Simulation summary

| crystal | symmetry | case | method | remark | highest phonon wavenumber at q = 0 (without LO–TO splitting) [cm-1] |
|---|---|---|---|---|---|
| LaCu$_{5}$ | #216 | - | PET-OMat-S (machine-learned potential) | without LO-TO splitting | 261 |
| NbCoNiAl | #216 | P = 3 GPa | DFT-PBEsol | without LO-TO splitting | 321 |
| φ-AgIn2 | I4/mcm | -4.5% biaxial strain in the (110) plane, other dimensions held | HISS | without LO-TO splitting | 237 |
| Cs$_{2}$Zn$_{3}$Zr$_{2}$S$_{8}$ | #2 | - | DFT-r2SCAN | without LO-TO splitting | 378 |
| LaBi$_{4}$AgS$_{8}$ | #160 | - | DFT-PBEsol | without LO-TO splitting | 308 |
| Ni2AuAl | P4/mmm | - | DFT-HSE06 | without LO-TO splitting | 270 |
| RbPBr$_{6}$ | #12 | +1.5% (001) biaxial strain | DFT-PBEsol | without LO-TO splitting | 349 |
| wolframite-type GaTaO$_{4}$ | - | - | DFT-HSE06 | without LO-TO splitting | 851 |